First-principles data

DFT-PBEsol gives orthorhombic AlCo6Mg3Si2 [Immm] a volume of 11 Å^3/atom.